Simulation summary

Crystal & Space group & System & Functional & Remark & Result \\
\hline
amorphous InGaZnO4 of low density (5.24 g/cm³) & - & Ga atom (bonded to 4 O; 3.17 Å from the defect) at an O vacancy holding one H (charge +1; as H on metal; the missing O was bonded to 2 In and 1 Zn; nearest metals In at 2.0 Å, In at 2.1 Å, Zn at 2.2 Å, Zn at 3.1 Å and Ga at 3.2 Å) & DFT-r2SCAN & not checked against measurements; a learned potential made the glass; without the cell's charged background, about 0.2 eV higher per unit of positive charge; with the core hole its sign may differ & initial-state Ga 1s binding-energy shift (relative to its element's mean in the defect-free film) 0.06 eV; initial-state Ga 1s binding-energy shift (relative to the same atom without the defect) 0.15 eV \\
α-cristobalite SiO2(101) with 2.4 OSiMe3 and 2.4 OH per nm² & - & etch step (*O)Si(CH3)3 + FNO(g) → (*O)SiF(CH3)2 + CH3(NO)(g) (FNO replacing CH3), 1.63 nm² cell & rev-vdW-DF2//r2SCAN+rVV10 & not checked against measurements; a structure isn't fully relaxed & reaction energy (from the separated reactants to the adsorbed products, before desorption) -2.08 eV \\
anatase TiO2 with 1 Hf for Ti in 8 formula units & - & (101) film at +2% biaxial strain, space group P1, the ideal anatase cell's axes & DFT-PBEsol & the same calculation in r2SCAN+rVV10 missed its lab check; the cell is polar, so this may be a frozen ferroelectric's response; r2SCAN+rVV10 missed a lab check of how strain shifts anatase's soft mode & soft-mode frequency along a 104 cm-1; soft-mode frequency along b 120 cm-1; soft-mode frequency along c 280 cm-1; soft-mode share of the ionic permittivity along a 0.28; soft-mode share of the ionic permittivity along b 0.34; soft-mode share of the ionic permittivity along c 0.18 \\
wurtzite GaN co-doped with Mg on 2.08% of cation sites and O on 2.08% of anion sites & - & zero external stress, random alloy modelled by one Ga47MgN47O SQS & DFT-r2SCAN & not checked against measurements & lattice constant a 3.187 Å; lattice constant c 5.186 Å \\
clean (111)-oriented copper surface & - & one impact of a neutral 25 eV Ar atom, 0° off-normal, 0 K slab, initial line of flight 1.39 and 1.43 Å from two Cu atoms of the top layer, depth z positive into the slab from the outermost host atom & r2SCAN molecular dynamics & one trajectory, not a mean & kinetic energy of the projectile (at 36.6 fs) 2.75 eV; kinetic energy of the projectile (at 78.4 fs) 0.37 eV; kinetic energy of the projectile (at 111.6 fs) 1.02 eV; kinetic energy of the projectile (at 140.1 fs) 1.27 eV; kinetic energy of the projectile (at 168.5 fs) 1.34 eV; kinetic energy of the projectile (at 192.2 fs) 1.33 eV \\
zinc-blende GeSi & - & Zr_Si defect, ordered cell, q = 0, Zr relaxed off-site, n_def = 1e20 cm⁻³ & PBEsol (partly with r2SCAN force constants) + T-matrix and Boltzmann transport & the same calculation in r2SCAN missed its lab check; from a small supercell, whose images affect the defect strongly; the real, disordered material conducts heat much less well & lattice thermal conductivity at 300 K (free paths limited by boundaries to 20 nm) 5.87 W/(m K); lattice thermal conductivity at 300 K (free paths limited by boundaries to 100 nm) 10.2 W/(m K); lattice thermal conductivity at 300 K (free paths limited by boundaries to 1000 nm) 16.9 W/(m K) \\
pseudomorphic V on Au(111) & - & - & r2SCAN+rVV10 & this method missed its lab check on wetting & energy per atom to add monolayer 1 from the unstrained bulk metal (negative if it wets) 0.99 eV; energy per atom to add monolayer 2 from the unstrained bulk metal -0.27 eV; energy per atom to add monolayer 3 from the unstrained bulk metal 0.24 eV; change in surface energy from the first monolayer, against the bulk metal 2.18 J/m²; binding energy per atom of the first monolayer against free atoms (positive if bound) 3.92 eV; energy per atom to bury the first monolayer under the substrate's top layer -0.75 eV \\
the gas-phase reaction Ru(C2H5)Cp(CO)2 + cyclo[NHSiH2NHSiH2] → Ru(NHSiH2NHSiH2CH2CH3)Cp(CO)2 & - & second reactant: a molecular model of a silazane ring of two Si; surface modeled: silicon nitride & ωB97M-V//ωB97X-D3(BJ) & - & Eckart tunneling factor at the highest transition state (100 °C) 1; Eckart tunneling factor at the highest transition state (200 °C) 1; Eckart tunneling factor at the highest transition state (300 °C) 1; Eckart tunneling factor at the highest transition state (400 °C) 1 \\
cubic zinc sulfide & - & (V_S + V_S) complex, lowest-energy configuration for each charge state & DFT-r2SCAN & not checked against measurements & transition level above valence band (+2/0) 1.20 eV; pressure coefficient of the transition level's height above the valence band (+2/0) -111 meV/GPa; pressure coefficient of the transition level's depth below the conduction band (+2/0) 170 meV/GPa \\
CH3OH* + F* → CH3O* + HF* step on the (111) surface of Mo & - & - & optB88-vdW//rev-vdW-DF2 & not checked against measurements & reaction energy (each species adsorbed separately) 0.44 eV \\
an isolated pair of neutral Ge and I atoms & - & lowest electronic state found, head-on collision, by centre-of-mass energy & scalar-relativistic LDA & not checked against measurements & distance of closest approach (at 1 eV) 1.881 Å; distance of closest approach (at 3 eV) 1.810 Å; distance of closest approach (at 10 eV) 1.651 Å; distance of closest approach (at 30 eV) 1.431 Å; distance of closest approach (at 100 eV) 1.145 Å; distance of closest approach (at 300 eV) 0.901 Å \\
gas-phase reaction TiEt4 + HF → TiEt3F + C2H6 & - & - & transition-state theory on PBE0-D3(BJ)//ωB97M-V & not checked against measurements; the reactants first form a complex; the barrier from the reactants' complex may be much higher & log10 of the rate per molecule in s⁻¹ under 100 Pa of the co-reactant (200 °C) 3.1; log10 of the rate per molecule in s⁻¹ under 100 Pa of the co-reactant (300 °C) 2.9; log10 of the rate per molecule in s⁻¹ under 100 Pa of the co-reactant (400 °C) 2.8 \\
KNb4O5F & P4/mmm & structure optimized with r2SCAN & HSE06 + Boltzmann transport with a constant mean free path & not checked against measurements & transverse orbital magnetoresistance Δρ/ρ (averaged over three axes, with field times mean free path at 100 T nm) 0.42 %; transverse orbital magnetoresistance Δρ/ρ (averaged over three axes, with field times mean free path at 1000 T nm) 31 %; longitudinal orbital magnetoresistance Δρ/ρ (averaged over three axes, with field times mean free path at 100 T nm) 0.025 %; longitudinal orbital magnetoresistance Δρ/ρ (averaged over three axes, with field times mean free path at 1000 T nm) 0.67 % \\
Pbca-ZrO2 (antipolar orthorhombic polymorph) & - & coherent with the (001) plane of the polar phase at +1% biaxial strain, in its own most stable orientation & DFT (LDA) & not checked against measurements & shortest edge of the pseudocubic cell 4.947 Å; middle edge of the pseudocubic cell 5.066 Å; longest edge of the pseudocubic cell 5.266 Å \\
SrNi5P3 & Cmcm & r²SCAN meta-GGA geometry, axes labelled b, c, a from longest to shortest & DFT-HSE06 & - & ballistic conductance per area (across the (111) plane) 0.391 ×10¹⁵ S/m² \\
the aqueous cleavage of the W-O bond of WO2(OH)-OWO2OH (a cluster model of WO3) by HBr & - & 3 further explicit waters, etchant at 1 mol/L, its parts already together, a path on which the metal first binds the new group & r2SCAN-D4/SMD//B3LYP-D4 & this method missed its lab check; includes the metal's uptake of water; the metal may hold too few waters; forms with a further bridge, which can be much lower, were left out & Gibbs energy of the reactant complex relative to the separated reactants (25 °C) -21.0 kJ/mol; Gibbs energy of the first transition state relative to the separated reactants (W-Br forms, 25 °C) 33.4 kJ/mol; Gibbs energy of the intermediate relative to the separated reactants (with the bond whole and a new group other than water on the metal, 25 °C) -8.3 kJ/mol; Gibbs energy of the second transition state relative to the separated reactants (W-O breaks, 25 °C) 16.3 kJ/mol; Gibbs energy of the product complex relative to the separated reactants (25 °C) 1.8 kJ/mol \\